Q: What does a collision-limit estimate on ωB97M-V//PBE0-D3(BJ) give for the gas-phase reaction IrCp(CO)(CNMe) → IrCp(CNMe) + CO (CNMe: methyl isocyanide) (remark: not checked against measurements; a ground state's spin is unsure)?
A: The log10 of an upper bound on the high-pressure rate constant in s⁻¹ (400 °C) is -2.3.